Calculated properties

Compound  Symmetry  Case  Method  Remark  Bulk modulus [GPa]
TiSnPt2S8  C2/m, monoclinic  -  PET-OMAD-S+D3(BJ) (machine-learned potential)  -  51
Ti2Nb2RuAl7  Imm2, orthorhombic  -  PET-OMat-S (machine-learned potential)  -  130
Al3P2As  Immm, orthorhombic  -  SevenNet-l3i5 (machine-learned potential)  -  89
Fe5Si  P4/mmm  -  DFT (PBEsol)  doubtful: it relaxed to a cell whose proportions differ from the given one's by over 8%  214
TiMo4Ge3  I4/mmm, tetragonal  -  DFT (PBEsol)  -  194
BaInO3  Pm-3m  -  DFT (PBEsol)  -  114
CaB2Se4  I4/m  -  DFT (PBEsol)  -  30
TiRhCu2  I4/mmm, tetragonal  -  MACE-MPA-0 (machine-learned potential)  -  189
Co3Ru4Cu5  P3m1, trigonal  -  SevenNet-0 (machine-learned potential)  -  167
Cd3Y4Fe2  P2/m  on the lattice of Mg3Y4Fe2  DFT (r2SCAN)  -  44
TiPdGe  Pnma, orthorhombic  -  PET-OMat-S (machine-learned potential)  -  151
Rb2CdPbTe4  I-42m, tetragonal  -  PET-OMAD-S (machine-learned potential)  -  18
Rb2MoBr5I  I4mm  -  SevenNet-l3i5 (machine-learned potential)  -  9
Na3Ag3As2  R-3m, rhombohedral  -  DFT (PBEsol)  -  35
Cu4Rh2NiAl7  C2/m, monoclinic  -  DFT (PBEsol)  -  160
Ce2PdPt5Al4  Cmmm, orthorhombic  -  PET-OMat-S (machine-learned potential)  -  131